Simulation summary

Crystal, Symmetry, System, Functional, Remark, Result, measured
BaSrMgMoO₆, F4̄3m, at 5 GPa, HSE06, -, calculated band-gap energy 3.5 eV, -
W₂GaSi₃, P4mm, -, mBEEF, -, ΔH_f -0.2 eV per atom, -
TiPt₄Al, Cmmm, same cell size and shape as TiCu₄Al, r²SCAN, -, average nearest-neighbor distance 2.509 Å; average distance from the Pt site to its 14 nearest neighbors 2.724 Å, -
ordered AlSiAs₀.₅P₀.₅, Cm, -, PET-OMAD-S (machine-learned potential), -, Voigt–Reuss–Hill shear modulus 41.80 GPa; E_VRH 106.4 GPa; maximum zone-centre phonon frequency ω_max of the modelled cell 470.3 1/cm; enthalpy of mixing ΔH_mix from the P3m1 end members AlSiP and AlSiAs 0.534 meV per atom; Poisson's ratio (Hill) 0.273; Vickers hardness predicted by an empirical model 6.312 GPa, -
ordered Sr₀.₂Ca₀.₈O, C2/m, -, r²SCAN, -, calculated minimum vertical band gap 4.357 eV, -
ordered Hg₀.₈Zn₀.₂Se₀.₄Te₀.₆, R3m, "under biaxial strain of -3% in the (112̄0) plane, other dimensions fixed", PBEsol, without LO-TO splitting, highest optical phonon frequency at Γ 189 1/cm, -
LiAg3I4, I-42m, +2% biaxial strain in the (001) plane, PBEsol, -, static ε_r 6, -
TiRhCuGa, F4̄3m, biaxially strained by +2.4% in the (111) plane, PBEsol, -, N(E) within ~0.2 eV of E_F 0.812 states/eV per atom; average v_F 2.768 10⁵ m/s; E(ε) − E(0) 14.66 meV per atom; direction-averaged in-plane stress σ_ip (positive for tension) 6.903 GPa, -
SbAlB₂P₄, Pm, -, r²SCAN, -, calculated band-gap energy 0.0 eV, -
CuGe2P3, Imm2, -, vdW-DF2, -, average volume per atom 22 Å³ per atom, -
TiRu3, Pm-3m, -, r²SCAN, -, lattice parameter along the a axis 3.825 Å; crystal density 10.41 g/cc; average nearest-neighbor distance 2.705 Å, -
Ga₄AlN₄Sb, R3m, -, PBEsol, without LO-TO splitting, highest optical phonon frequency at Γ 697 1/cm, -
cubic MnZrF6, Fm-3m, "+1% biaxial strain in the (001) plane, other dimensions held", HSE06+BSE, -, binding energy E_b of the lowest-energy direct exciton 1.855 eV; RI at 589 nm (incl. excitons) 1.437, -
Fe₄HfSi₃, P4/mmm, biaxially strained by -1% in the (001) plane, r²SCAN, -, average volume per atom 11 Å³ per atom, -
ordered W₀.₅Mo₀.₅Al, Pmmm, -, LDA, -, lowest zone-center optical phonon frequency (negative if imaginary) -113.3 1/cm, -
ordered Rb₀.₅K₀.₅LiSe, P4mm, biaxially strained by +3% in the (110) plane, r²SCAN, without LO-TO splitting, highest optical phonon frequency at Γ 355 1/cm, -
SrIrNiB₂, I4̄m2, -, PBEsol, without LO-TO splitting, highest optical phonon frequency at Γ 600 1/cm, -
RbRhO₂, R3̄m, -, LDA, -, compression modulus 147 GPa, -
GeC, P4₂/mnm, -, BLYP, -, average volume per atom 14 Å³ per atom, -
Tl₂SnPbTe₃, Cm, -, LC-ωPBE+SOC, doubtful: it relaxed to a cell whose proportions differ from the given one's by over 8%, average volume per atom 36 Å³ per atom, -
Ti₃Mo₂Zn, Cmmm, -, r²SCAN, -, N(E) within ~0.2 eV of E_F 0.850 states/eV per atom; polarization-averaged intraband plasma energy 4.711 eV; direction-averaged ρλ 9.358 10⁻¹⁶ Ω m², -
ordered HgSe₀.₄Te₀.₆, R3m, -, PBEsol, doubtful: two programs disagree under PBEsol, orientation-averaged phonon thermal conductivity at 300 K 1.189 W m⁻¹ K⁻¹; 300 K lattice thermal conductivity (LTC) transverse to the c axis 1.279 W m⁻¹ K⁻¹; κ_L along the c axis at 300 K 1.009 W m⁻¹ K⁻¹; average lattice thermal conductivity of the isotopically pure crystal at 300 K 1.192 W m⁻¹ K⁻¹, "HgSe0.4Te0.6 (alloy, zincblende, F-43m): thermal conductivity = 0.58 W/(m K) (polycrystal, 293 K, lattice part)"
LaAlIn₂O₆, R3̄, -, r²SCAN, doubtful: two programs disagree under PBEsol, optical anisotropy Δn (n_e − n_o) -0.026, -
2H-WTe₂, P6₃/mmc, -, LDA, -, calculated band-gap energy 0.9 eV, "WTe2 (1T'): band gap = 0.06 eV (monolayer, film, epitaxial, approximate, spin-orbit gap, STS and ARPES)"